crystal & symmetry & system & functional & remark & result \\
\hline
Cl$_{5}$IrNi & C2/m, #12 & - & r2SCAN+U+rVV10 & - & volume 21.2 A^3/atom \\
KCoO2 & P1 & (001) surface & r²SCAN & may be polar & surface formation energy 0.39 J/m^2 \\